compound  symmetry  case  functional  remark  result
CoTeO3  Pnma  at 600 K  r2SCAN+U  -  frequency below which phonons contribute 50% of κL in 100 nm grains 66 cm⁻¹; frequency below which phonons contribute 90% of κL in 100 nm grains 304 cm⁻¹
α-nitrate of potash  Pnma  conduction electrons  HSE06+SOC  -  maximum PF/τ at 300 K 5.3 ×10¹⁰ W/(m K² s); maximum PF/τ at 600 K 13 ×10¹⁰ W/(m K² s); maximum PF/τ at 900 K 19 ×10¹⁰ W/(m K² s)
intermetallic DyPdIn  P-62m  -  r²SCAN  -  Drude plasma frequency in the a direction 2.9 eV; c-axis plasma frequency 5.1 eV
RbKS  Pnma  -  r2SCAN and r2SCAN+rVV10  -  total (electronic + ionic) dielectric constant 7.6
CsF2 (cesium fluoride)  I4/mmm  -  r²SCAN  -  highest lattice vibrational frequency 423 cm⁻¹; average phonon frequency ⟨ω⟩ 132 cm⁻¹; Debye temp. (from avg. phonon frequency) 253 K; largest phonon DOS gap 236 cm⁻¹; E_ZPE 24.6 meV per atom; cV(298 K) 0.416 J/g·K
B1 yttrium monobismuthide  -  -  PBEsol+SOC  -  resistivity temperature coefficient α at 300 K 0.35 % per K; volume resistivity at 77 K 4.5 micro-ohm cm; 300 K current-weighted mean free path of conduction electrons 20 nm; Drude relaxation time at 300 K 28 fs; electronic heat conductivity λe at 300 K by the Wiedemann–Franz–Lorenz law 30 W/mK; unscreened plasma energy ħω_pl 2.7 eV
Na2Cr2O7 (sodium dichromate(VI))  P-1  -  r²SCAN  -  vibrational free energy F_vib at T = 50 K 71 meV per atom; vibrational free energy F_vib at T = 100 K 68 meV per atom; vibrational free energy F_vib at T = 200 K 54 meV per atom; vibrational free energy F_vib at T = 298 K 33 meV per atom; vibrational free energy F_vib at T = 600 K -66 meV per atom; vibrational free energy F_vib at T = 1000 K -252 meV per atom
CrMoF6 (chromium molybdenum fluoride)  R-3  -  HSE  -  ε∞ 2.63; refractive index n 1.62; n_max − n_min 0.034; reflectance in the transparent region below the gap 0.056; electronic dipole polarizability 8.64 Å³ per formula unit
NaHoSe2 (sodium holmium selenide)  R-3m  hole transport  HSE  -  maximum S²σ/τ at 300 K for abs(S) ≥ 100 μV/K 11 ×10¹⁰ W/(m K² s)
elpasolite Cs2NaYBr6  Fm-3m  electrons  HSE06+SOC  -  thermopower at 300 K for a doping level of 1e+18 cm⁻³ -648 μV/K; thermopower at 300 K for a doping level of 1e+19 cm⁻³ -451 μV/K; thermopower at 300 K for a doping level of 1e+20 cm⁻³ -261 μV/K; thermopower at 300 K for a doping level of 1e+21 cm⁻³ -106 μV/K
Sr3GeSe4  Pmm2  -  r2SCAN+rVV10  without LO-TO splitting  ω_max(Γ) 186 cm⁻¹
La2ZnTi2O8 (lanthanum zinc titanium oxide)  P-4m2  -  r²SCAN  -  peak center of the strongest Raman line 292 cm⁻¹; area percentage of the strongest Raman peak 17; scattering efficiency of the strongest Raman-active phonon 310 ×10⁻⁹ per cm per sr; differential Raman cross section per unit volume summed over all lines 1800 ×10⁻⁹ per cm per sr; directionally averaged high-frequency permittivity 4.80